DFT results

Compound, Symmetry, System, Theory, Remark, Result
hydroxylated (0001) surface of hexagonal La2O3 with 10.0 OH groups per nm², -, "N atom (in C6H17HfN2O; bonded to 2 C and Hf; accepting an H bond from O; one of 2 alike) of the adsorbed product of the step O-Hf(NEtMe)3* + H2O → O-Hf(NEtMe)2(OH)* + HNEtMe (earlier: Hf(NEtMe)4 binds at O-H and loses NEtMe as HNEtMe), adsorbate coverage of 0.83 per nm²", PBEsol ΔSCF on r²SCAN+rVV10 geometries, "not checked against measurements; one of several forms of this termination; the surface is metastable, as it has a lower form; the product may have lower forms; a little less sure, as it converged slowly", N 1s core-level shift relative to N bonded to 2 C and one Hf in gas-phase Hf(NEtMe)4 -1.84 eV
Pca2_1 Hf0.5Zr0.5O2(111) ferroelectric capacitor with Rh(111) electrodes under short-circuit boundary conditions, -, "6 cation planes thick, ordered alloy, fcc Rh strained to fit the film, abrupt single-domain model, polarization counted from cubic fluorite, with 1/2 O removed for each outermost cation at its top interface, polarized toward the top interface", r²SCAN+rVV10, not checked against measurements, top-interface CBO shift from the stoichiometric-interface value -0.29 eV
the gas-phase dissociative ionization e⁻ + MoO2Cl2(thf) → MoOCl2(thf) + O⁺ + 2 e⁻, -, thf: tetrahydrofuran, ωB97M-V//ωB97X-D3(BJ), not checked against measurements; a ground state's spin is unsure, thermochemical reaction threshold ΔE(0 K) 19.05 eV
wurtzite-phase AlN(0001) layer between two platinum (111) contacts held at the same potential, -, "8 cation planes thick, fcc Pt strained to fit the film, single domain, with 1/3 O added for each outermost cation at its top interface, polarized toward the top interface, planes counted from the interface that the polarization points away from", r²SCAN+rVV10, not checked against measurements; an electrode reconstructed; an interface reacted, out-of-plane component of the cation–anion relative polar displacement for cation layer 7 0.56 Å; out-of-plane component of the cation–anion relative polar displacement for cation layer 8 -0.05 Å
F-43m AlSb containing 5.4×10²⁰ cm⁻³ of Sn_Al defects (3.12% of Al sites), -, "ordered neutral dopants, r2SCAN+rVV10 lattice parameters of the pristine host, spin-orbit coupling neglected", LAK on r²SCAN geometries, not checked against measurements; its carriers are neither clearly free nor bound; the conduction band edge is ill-defined, shift due to doping of the lowest-lying minority-spin state of the split conduction band minimum (CBM) -0.121 eV; minority-spin spectral weight of the lowest CBM sublevel 49 %; energy of the second-lowest minority-spin CBM-derived level relative to the undoped CBM 0.055 eV; minority-spin spectral weight of the second-lowest level of the split conduction band edge 47 %
"bare tetragonal SrTiO3(001), SrO-ended", -, "ordered monolayer of the sulfonic acid C6H6O3S (R-SO3H → RSO3* + H*, R = phenyl, H* on a surface anion), areal density 2.2 nm⁻², 2-molecule supercell", BEEF-vdW on rev-vdW-DF2 geometries, not checked against measurements, grafting energy per molecule from the vapour onto the ungrafted surface (favourable when negative) -3.08 eV
silicon (Si), -, "pair made of tin at a substitutional site and a nickel interstitial, charge +1, spin 1/2, about Cs symmetry, nucleus: Si with 4 Si at 2.34 to 2.47 Å and 1 Ni at 2.37 Å, 2.37 Å from the atom with the most spin, mean of 2 alike", PBEsol on HSE06 geometries, sensitive to the k-mesh, Voronoi atomic spin population ρ 0.015 electrons
amorphous GeSe2, -, "reaction Ge-Se + H2S → Ge-SH + H-Se of one molecule with one Ge-Se bond, at one 2.38 Å bond picked for a low product, with the attacked Ge bonded to 4 Se, and the leaving Se to 2 Ge at an angle of 81° to the bond", r²SCAN+rVV10, a learned potential made the glass, change in zero-point energy on forming the prereaction complex from the gas-phase molecule and the empty glass 0.05 eV; ΔZPE‡ relative to the separated gas molecule and glass host 0.02 eV; change in zero-point energy on reaction (from the free molecule and the empty glass) 0.03 eV
"C adatom dangling bond above a second-layer C, backed by three Si, near the SiO2/4H-SiC interface on the polar faces", -, "0.5 Å into the amorphous SiO2 from interface 1, the Si face, (0001), of 4H-SiC against SiO2, total charge 0, reaction: C• + HF → C-F + H", HISS, "one path at one site in one model; the released atom ends up bonded, not free; an end point may not be fully relaxed; the path dips below its start; not checked against measurements", E_IS relative to neutral DB + HF(g) -0.16 eV
the reaction Si3H8* → SiH3SiH2* + SiH3* on Si-terminated tetragonal MoSi2(112) precovered with 5.6 I per nm², -, 1.24 nm² cell, harmonic transition-state theory on optB88-vdW//rev-vdW-DF2, "the same calculation in rev-vdW-DF2 missed its lab check on clean surfaces' barriers; the surface itself rearranges; the layer rearranges into a higher form than its reference, and a lower one may exist; the barrier may be far too high, as the path may not begin at the reactant's lowest pose; the search may have missed a lower arrangement of the layer; only an estimate, as no saddle converged", base-10 logarithm of the per-site reverse rate constant in s⁻¹ at 300 °C and unit coverages -7.6
"amorphous mixed oxide of indium, gallium and zinc in the atomic proportions 5:1:3", -, "In atom (bonded to 6 O at 2.15 to 2.20 Å), quenched, defect-free, sample ID 5", DFT-r2SCAN, "such values missed their lab check, which had only other elements; a learned potential made the glass", ¹¹⁵In quadrupolar coupling constant C_Q 99 MHz; asymmetry parameter of the nuclear quadrupole interaction 0.70
MgO, Fm-3m, "Rh on Mg's site, net spin 0 μB at charge +1 and 1 μB at charge 0", DFT-r2SCAN, -, total mass-weighted distortion ΔQ (+1/0) 1.50 amu^½ Å; largest shift in atomic position between the relaxed +1 and 0 charge states 0.21 Å
low-density amorphous structure of InGaZnO4 at 4.75 grams per cubic centimetre, -, "O atom (neighbours Ga at 1.82 Å (which has 4 O), Ga at 1.88 Å (4 O), In at 2.22 Å (4 O); 4.44 Å from the defect) at interstitial H (charge 0; as a hydroxyl; nearest metals Ga at 2.4 Å, Zn at 2.6 Å, In at 2.7 Å, Ga at 3.2 Å and Zn at 3.2 Å)", HSE06 on r²SCAN geometries, not checked against measurements; a learned potential made the glass; it may ionize in a larger cell, isotropic component of the ¹⁷O hyperfine tensor -77.7 MHz; oxygen-17 principal hyperfine parameter A of smallest magnitude -71.4 MHz; oxygen-17 principal hyperfine parameter A of intermediate magnitude -71.5 MHz; largest-magnitude ¹⁷O A-tensor principal component -90.2 MHz
monoclinic gallium oxide, -, "pair made of hafnium at the gallium position and zinc at the gallium position, charge +1, spin 1/2, on the Ga site with 4 O at a mean 1.84 Å and the Ga site with 6 O at a mean 2.00 Å, about C1 symmetry, nucleus: Ga with 4 O at 1.81 to 1.90 Å, 1.9 Å from the atom with the most spin", DD-PBE0 on HSE06 geometries, -, e²qQ/h for ⁶⁹Ga 29.3 MHz; Voronoi atomic spin population ρ -0.005 electrons
non-crystalline In-Ga oxide of metal composition In:Ga = 1:2, -, hydroxyl's H at interstitial H (charge +1), LAK on r²SCAN geometries, "such values missed their lab check, which had only other elements; a learned potential made the glass; some sites aren't minima in HSE06; some sites include a lasting rearrangement of the glass", "mean magnitude of the ²H quadrupolar coupling constant C_Q over 32 sites 0.224 MHz; ²H nuclear quadrupole coupling constant C_Q (absolute value, minimum over 32 sites) 0.157 MHz; upper end of the range of ²H C_Q magnitudes at 32 sites 0.288 MHz; 1σ variation over 32 sites in the unsigned ²H NMR quadrupolar coupling C_Q 0.041 MHz; mean absolute value of C_Q(H-2) over the 7 sites where its O neighbour is bonded to 2 Ga 0.241 MHz; average absolute value of C_Q(²H) across the 7 O–H sites whose O has 2 In and 1 Ga bonded neighbors 0.196 MHz"
H-modified W(110) (4.7 H nm⁻² added to the bare surface), -, "recoil ejection of WH from the surface, WH with its shared ligands kicked outward normal to the surface, its W bonded to 10 surface W and 1 surface H atoms, its H atoms making 2 bonds to surface W, W 1.11 Å under the uppermost atom, 0.85 nm², 0 K, one run at 11.4 eV recoil, fragment being the kicked atoms carrying any ligands that held on, minus any that split away", r²SCAN molecular dynamics, -, maximum decelerating force on the outgoing fragment 3.88 eV/Å; vertical rise of the escaping fragment at the force maximum 0.69 Å